According to r²SCAN, orthorhombic CaFeGe$_2$Ir (F222, #22) (I-4m2-ordered) has a lattice parameter along the a axis of 5.733 Å, a unit-cell parameter b of 5.734 Å, a lattice parameter c of 10.70 Å, a volumetric mass density of 8.183 g/cm³ and an average nearest-neighbor distance ⟨d$_{NN}$⟩ of 2.595 Å. According to mTASK, triclinic C$_{11}$H$_{15}$CuCl$_2$N$_2$O$_2$ (P1, #1) (at p = 4 GPa) (remark: doubtful) has a conduction-band effective mass of 4.26 m0.